Computed values

α-cristobalite SiO2(101) with 4.9 single silanols per nm², reaction O-H* + O-SiCl3* → (O)2SiCl2* + HCl (later ligand exchange; following O-H* + SiCl4 → O-SiCl3* + HCl; the grafted Si is bonded to one O of the surface), 1.63 nm² cell by r2SCAN+rVV10 => ZPE correction to E$_{a}$ -0.07 eV, ΔZPE of reaction (to separated products) -0.11 eV
H:Si(001)-2×1, reaction GeH3SiH3(g) + H* → SiH3* + GeH4(g) (exchange with a surface group; the molecule's Si atom gives one of its own H atoms to the leaving group, and takes the surface's) at a surface Si atom, 2.36 nm² surface cell by r2SCAN+rVV10 => vibrational zero-point contribution to the energy barrier from the adsorbed state -0.06 eV, zero-point correction to E$_{TS}$ − E(separated reactants) -0.04 eV, ZPE correction to the pre-reaction adsorption energy 0.02 eV, ZPE(separated products) − ZPE(separated reactants) -0.02 eV